First-principles data

With ωB97M-V//r²SCAN+rVV10, we obtain for AlCl3 on AlN(0001) covered by F at three-quarters of a monolayer, counted per top Al atom (coverage 1.00 per nm², intact) (remark: not checked against measurements; partly dissociated, with a bond stretched by over 18%; the slab has an unscreened polarization field; at best metastable, as a reacted form is lower in r2SCAN+rVV10; a bond of the surface opens) an adsorption energy (against half a free Al2Cl6 molecule) of -2.97 eV.
Calculations on the gas-phase dissociation AlMe2(iBu) → AlMe(iBu) + CH3 with PBE0-D3(BJ)//ωB97X-D3(BJ) (remark: not checked against measurements) yield a bond dissociation energy at 0 K of 3.36 eV.
With harmonic transition-state theory on optB88-vdW//rev-vdW-DF2, we obtain for the surface reaction CH2CH_ads → CH2_ads + CH_ads on tetragonal MoSi2(112), Si termination (remark: the same calculation in rev-vdW-DF2 missed its lab check on barriers; the surface itself rearranges) a log10 of the forward rate constant in s⁻¹ (200 °C) of 4.0, a log10 of the forward rate constant in s⁻¹ (300 °C) of 5.3, a log10 of the forward rate constant in s⁻¹ (400 °C) of 6.2 and a log10 of the backward rate constant in s⁻¹ (300 °C, per site at unit coverages) of 3.6.
With DFT-r2SCAN, we obtain for the (-131) twin boundary in monoclinic HfO2 a radius of the largest interstitial hole, to the nearest nucleus of 2.29 Å.